At the r2SCAN+rVV10 level, the reaction Zr-O + H2 → Zr-H + H-O of one molecule with one Zr-O bond in Zr₂Al₂O₇ with an amorphous structure (average of 3 typical bonds) (remark: barely checked against measurements; a learned potential made the glass; probably about 0.2 eV too low, to judge by coupled cluster on molecules; the search is unsure in glasses with a metal; at some sites the attacked bond doesn't fully break; at some sites a higher saddle may lie on the way) shows a relative TS energy ΔETS (w.r.t. the gas-phase reactant and guest-free glass) of 2.38 eV.

At the binary-encounter-Bethe (BEB) theory on G0W0 levels//ωB97X-D3(BJ) level, gaseous ScOF (name: fluorooxoscandium) (remark: not checked against measurements) shows a total EI cross section (100 eV) of 7.24 Å², a total EI cross section (200 eV) of 6.23 Å², a total EI cross section (500 eV) of 3.92 Å² and a total EI cross section (1000 eV) of 2.45 Å².

According to HSE06, the La_Hf defect in zircon-type HfSiO₄ (charge 0, spin 1/2, about C1 symmetry, nucleus: La with 8 O at 2.30 to 2.48 Å, part of the defect, 4.85 Å from the atom with the most spin) (remark: the defect's images may have set the spin's place; the isotropic part lacks core polarization) has a smallest-magnitude principal value of the HFC tensor A(¹³⁹La) of 4.19 MHz, a principal ¹³⁹La hyperfine coupling of second-largest magnitude of 4.24 MHz and a ¹³⁹La A-tensor principal component (largest in magnitude) of 28.2 MHz.

At the HSE06-D3(BJ)//r2SCAN+rVV10 with a ωB97M-V cluster correction level, the etch step (*GeH)(*Si)2Si(OH) + H2O(g) + H2O(g) → (*Si)2Si(OH)2 + *GeH2 + H2O(g) (H2O breaking the Si-Ge dimer bond, with a second H2O as the proton's relay) on Si₀.₅Ge₀.₅(100) surface with OH on the Si atom and H on the Ge atom of every dimer, on alternating sides of the dimer row (Si site, nearest neighbors before the step: O 1.66 Å, Si 2.35 Å, Si 2.36 Å, Ge 2.47 Å, bond broken: 2.47 Å, cell area: 1.22 nm²) (remark: not checked against measurements; one random arrangement of the alloy) shows a co-adsorption energy of the two reactant molecules (negative if bound) of -1.24 eV, a net energy change from isolated reactants to isolated products of -1.10 eV, a reaction energy ΔEr (free reactants to adsorbed products, desorption excluded) of -1.42 eV and an E_des of the gaseous product of 0.31 eV.